Calculated properties

When thermal ALD of CuAl2 on Al-terminated θ-CuAl2(001) from [CuCl]3, then Al(CH3)3, then H2 (doses: 10 Pa for 2 s then 100 Pa for 10 s then 100 Pa for 10 s, with 5 s purges) is calculated with a mean-field microkinetic model on RPBE//rev-vdW-DF2 (worse than guessing on published processes) (remark: this model missed its lab check; growth from the precursor alone may be false; saturation is unsure, as dense layers rebuild the surface; self-limited growth, off the film's composition, with solid C favoured), the net Al growth per cycle (300 °C) is 0.24 atoms/nm² and the net Cu growth per cycle (300 °C) is 3.1 atoms/nm².

We ran a mean-field microkinetic model on optB88-vdW//rev-vdW-DF2 (worse than guessing on published processes) on thermal ALD of RuAl on Al-terminated RuAl(100) from RuCp2, then AlH(CH3)2 (doses: 10 Pa for 2 s then 100 Pa for 10 s, with 5 s purges) (remark: this model missed its lab check; the model has no sink for the precursor's carbon, so any that stays limits growth; no growth of RuAl, with solid C favoured; that may be false, as this functional puts deposition too far uphill; not yet steady) and found that its net Al growth per cycle (200 °C) is 0.041 atoms/nm² and its net Ru growth per cycle (200 °C) is 0.00 atoms/nm².

We ran a mean-field microkinetic model on r²SCAN+rVV10//rev-vdW-DF2 (worse than guessing on published processes) on thermal ALD of Al3Ti on Al-terminated Al3Ti(110) from TiCpCl3, then Al(N(CH3)2)3, then H2 (doses: 10 Pa for 2 s then 100 Pa for 10 s then 100 Pa for 10 s, with 5 s purges) (remark: this model missed its lab check; the model has no sink for the precursor's carbon, so any that stays limits growth; no growth of Al3Ti, with solid AlN favoured; that may be false, as this functional puts deposition too far uphill) and found that its net Al growth per cycle (300 °C) is 0.00 atoms/nm² and its net Ti growth per cycle (300 °C) is 0.00 atoms/nm².

When thermal ALD of TiAl on Al-terminated γ-TiAl(110) from TiCl4, then AlH(CH3)2 (doses: 10 Pa for 2 s then 100 Pa for 10 s, with 5 s purges) is calculated with a mean-field microkinetic model on r²SCAN+rVV10//rev-vdW-DF2 (worse than guessing on published processes) (remark: this model missed its lab check; some by-products' volatility is assumed; saturation is unsure, as dense layers rebuild the surface; the slab's lower magnetic state isn't used; self-limited growth, off the film's composition, with solid TiH2 favoured; the outcome rests on a by-product's vapour pressure, which is very unsure), the net Al growth per cycle (200 °C) is 1.0 atoms/nm² and the net Ti growth per cycle (200 °C) is 0.35 atoms/nm².

We ran a mean-field microkinetic model on r²SCAN+rVV10//rev-vdW-DF2 (worse than guessing on published processes) on thermal ALD of NiAl on Al/Ni-terminated NiAl(110) from NiCl2, then Al(CH3)2Cl, then H2 (doses: 10 Pa for 2 s then 100 Pa for 10 s then 100 Pa for 10 s, with 5 s purges) (remark: this model missed its lab check; growth from the precursor alone may be false; self-limited growth, off the film's composition, with solid C favoured; the amount may depend on the film's assumed reach) and found that its net Al growth per cycle (400 °C) is 41 atoms/nm² and its net Ni growth per cycle (400 °C) is 26 atoms/nm².

We ran a mean-field microkinetic model on r²SCAN+rVV10//rev-vdW-DF2 (worse than guessing on published processes) on thermal ALD of Al3Ta on Al-terminated Al3Ta(110) from Ta(N(CH3)2)5, then AlH3(N(CH3)3) (doses: 10 Pa for 2 s then 100 Pa for 10 s, with 5 s purges) (remark: this model missed its lab check; the model has no sink for the precursor's carbon, so any that stays limits growth; saturation is unsure, as dense layers rebuild the surface; the cycles deposit an excess of the co-reactant's metal, with solid AlN favoured; the co-reactant alone keeps depositing its own metal) and found that its net Al growth per cycle (200 °C) is 50 atoms/nm² and its net Ta growth per cycle (200 °C) is 0.039 atoms/nm².

We ran a mean-field microkinetic model on rev-vdW-DF2 (worse than guessing on published processes) on thermal ALD of Al3Sc on Al/Sc-terminated Al3Sc(111) from Sc(N(CH3)2)3, then Al(CH3CH(CH2)CH3)3 (doses: 10 Pa for 2 s then 100 Pa for 10 s, with 5 s purges) (remark: this model missed its lab check; growth from the precursor alone may be false; the model has no sink for the precursor's carbon, so any that stays limits growth; saturation is unsure, as dense layers rebuild the surface; no growth of Al3Sc, with solid AlN favoured; that may be false, as this functional puts deposition too far uphill; not yet steady) and found that its net Al growth per cycle (100 °C) is 0.18 atoms/nm² and its net Sc growth per cycle (100 °C) is 0.00 atoms/nm².

When IrAl thermal ALD on Al/Ir-terminated IrAl(110) using IrF6 followed by AlH3(N(CH3)3) (doses: 10 Pa for 2 s then 100 Pa for 10 s, with 5 s purges) is calculated with a mean-field microkinetic model on r²SCAN+rVV10//rev-vdW-DF2 (worse than guessing on published processes) (remark: this model missed its lab check; some by-products' volatility is assumed; saturation is unsure, as dense layers rebuild the surface; no growth of IrAl, with solid C favoured; that may be false, as this functional puts deposition too far uphill), the net Al growth per cycle (100 °C) is 0.00 atoms/nm² and the net Ir growth per cycle (100 °C) is 0.00 atoms/nm².

When thermal ALD of RhAl on Al/Rh-terminated RhAl(110) from Rh(acac)(CO)2, then AlH3(N(CH3)3) (doses: 10 Pa for 2 s then 100 Pa for 10 s, with 5 s purges, acac: acetylacetonate) is calculated with a mean-field microkinetic model on rev-vdW-DF2 (worse than guessing on published processes) (remark: this model missed its lab check; the model has no sink for the precursor's carbon, so any that stays limits growth; saturation is unsure, as dense layers rebuild the surface; by-products leave only because the model's crowding weakens their binding; the cycles deposit an excess of the co-reactant's metal, off the film's composition, with solid Al2O3 favoured; the co-reactant alone keeps depositing its own metal), the net Al growth per cycle (200 °C) is 18000 atoms/nm², the net Rh growth per cycle (200 °C) is 0.23 atoms/nm², the net Al growth per cycle (300 °C) is 1.4e+06 atoms/nm² and the net Rh growth per cycle (300 °C) is 2.0 atoms/nm².

We ran a mean-field microkinetic model on optB88-vdW//rev-vdW-DF2 (worse than guessing on published processes) on thermal ALD of CoAl on Al/Co-terminated CoAl(110) using Co(CH2CHCH2)(CO)3, Al(CH3)3 and H2 in sequence (doses: 10 Pa for 2 s then 100 Pa for 10 s then 100 Pa for 10 s, with 5 s purges) (remark: this model missed its lab check; growth from the precursor alone may be false; the model has no sink for the precursor's carbon, so any that stays limits growth; self-limited growth, off the film's composition, with solid Al2O3 favoured; not yet steady) and found that its net Al growth per cycle (100 °C) is 0.00 atoms/nm² and its net Co growth per cycle (100 °C) is 0.34 atoms/nm².